AlB$_{2}$P$_{3}$ (Cmcm), at 6 GPa by rev-vdW-DF2 -> unit-cell edge length a 3.345 angstrom, b-axis lattice constant 18.22 angstrom, c 5.922 angstrom, density 2.604 g/cm^3, average distance from each atom to its closest neighbor 1.902 angstrom, shortest B–neighbor distance in the first coordination shell 1.827 angstrom